DFT results

| crystal | space group | theory | density of states within about 0.4 eV of the Fermi level [states/eV per atom] | shear modulus (Hill average) [GPa] | Young's modulus (Hill average) [GPa] | highest zone-centre vibration of the computed cell [cm⁻¹] | energy of mixing from NbIr3 and NbPt3 in the Pm-3m structure [meV/atom] | Poisson's ratio (Hill average) |
|---|---|---|---|---|---|---|---|---|
| Nb2Ir3Pt3 | Fmmm | HSE06 | 0.388 | 163.7 | 419.1 | 201.1 | -0.472 | 0.281 |